Computed values

c-In2O3, Ru-on-In substitution, minimum-energy configuration at every charge state | DFT-HSE06 (remark: not checked against measurements) | defect relaxation volume for q = 0: -5.6 Å³
zinc blende Ga0.75Sc0.25N with Lu on 12.5% of the cation sites, stress-free, one quasi-random Ga30Sc12Lu6N48 cell | r²SCAN+rVV10 | volume per cation: 25.27 Å³
yttrium-doped Hf0.5Zr0.5O2, monoclinic P21/c polymorph, 12.5% cation-site substitution, 3.12% of O sites vacant as compensation, unstressed, disorder represented by a single Hf14Zr14Y4O62 quasirandom cell | r²SCAN+rVV10 | monoclinic β angle: 98.9 deg | volume per cation: 35.31 Å³
gaseous ZrF2(OH)2, name: difluorodihydroxozirconium | CCSD(T)//ωB97X-D3(BJ) (remark: not checked against measurements; the ion is at best metastable; a dipole-bound anion wouldn't show in this basis) | adiabatic EA: -0.11 eV
OH-covered SiO2 (101) surface (α-cristobalite model) with 4.9 (Si-O)3Si-OH groups per nm², etch step (*NH)3SiF + H(g) → (*NH)2SiF• + *NH2 (H• breaking the Si-N back bond, from the N side; NH in place of three of the site's O neighbours), surface area of 1.63 nm² per cell | HSE06-D3(BJ)//r²SCAN+rVV10 with a ωB97M-V cluster correction (remark: r2SCAN+rVV10 missed its lab check on barriers; semilocal DFT tends to lower or remove radicals' barriers; the saddle covers only part of the step) | activation energy E_a, referenced to the adsorbed state: 1.08 eV | ΔE_TS (relative to the separated reactants): 1.17 eV | reverse barrier from an intermediate: 0.76 eV | overall barrier (largest rise from any state to a later one): 1.17 eV
electron-attachment-induced CO loss from gas-phase Ru(CO)3(N2) giving Ru(CO)2(N2)⁻ | ωB97M-V//ωB97X-D3(BJ) (remark: not checked against measurements) | reaction threshold energy from thermochemistry at 0 K: 0.29 eV
gaseous Cu(C2H4)⁻, in loosely held pieces, anion of: (ethylene)copper | ωB97M-V//ωB97X-D3(BJ) | multiplicity of the most stable spin state: 1
vitreous Si3N4, reaction Si-N + H2 → Si-H + H-N of one molecule with one Si-N bond, a single typical 1.74 Å bond between the attacked Si (bound to 4 N) and the leaving N (bound to 3 Si, angles to the bond 109° and 130°) | r²SCAN+rVV10 (remark: barely checked against measurements; a learned potential made the glass; probably about 0.2 eV too low, to judge by coupled cluster on molecules; the attacked bond doesn't fully break) | E(TS) − E(free molecule) − E(empty glass): 2.18 eV | activation barrier ΔE‡ referenced to the molecule's most stable precursor state at the bond: 1.50 eV
gas-phase reaction SnCl3(NEtMe) → SnHCl3 + MeN=CHMe | ωB97M-V//PBE0-D3(BJ) (remark: not checked against measurements) | enthalpy of reaction at 298 K: 80.9 kJ/mol | reaction free energy at 298 K and 1 bar: 31 kJ/mol | reaction free energy at 500 K and 1 bar: -6 kJ/mol | reaction free energy at 700 K and 1 bar: -42 kJ/mol
gaseous BH2(NMe2)⁺, doublet, cation of: (dimethylamino)borane | ωB97X-D3(BJ) | zero-point energy: 2.773 eV
amorphous InGaZnO4 (cooled at 270 K/ps), Zn atom (bonded to 5 O at 1.97 to 2.12 Å), defect-free, quenched sample 6 | LAK on r²SCAN geometries (remark: such values missed their lab check; a learned potential made the glass; the sign means little, as η is near 1) | electric quadrupole interaction constant C_Q(⁶⁷Zn): -6.1 MHz
vacant O site near the boundary between non-crystalline Al2O3 and non-crystalline InGaZnO4, 6.4 Å into the amorphous InGaZnO4 from interface 1, total charge +2, reaction: H in the O vacancy + H on a nearby anion → the vacancy + H2 | r²SCAN + transition-state theory with a kT/h prefactor (remark: one path at one site in one model; not checked against measurements) | lg(k_f/s⁻¹), ZPE-corrected, at 125 °C: 8.9 | lg(k_f/s⁻¹), ZPE-corrected, at 400 °C: 10.8 | common logarithm of the zero-point-corrected back-reaction rate in s⁻¹ at 125 °C: 7.3 | common logarithm of the zero-point-corrected back-reaction rate in s⁻¹ at 400 °C: 9.8